Simulation summary

Crystal	Theory	Remark	ΔE<sub>form</sub> (ref. CH<sub>4</sub>(g) and H<sub>2</sub>(g)) [eV]
cyclo[CH2CH2CHCHCH] adsorbed on Si-terminated C49-TiSi2(021) (axes a < c < b)	r²SCAN+rVV10//rev-vdW-DF2	the same calculation in rev-vdW-DF2 missed its lab check	4.89